DFT results

When AlCl₃ adsorbed on monolayer MoS₂ (freestanding) (coverage 0.72 per nm², intact) is calculated with r²SCAN+rVV10, the shortest bond length between an Al atom of the adsorbate and an S atom of the surface is 2.52 Å and the largest adsorption-induced change in Al-Cl bond length is 0.031 Å.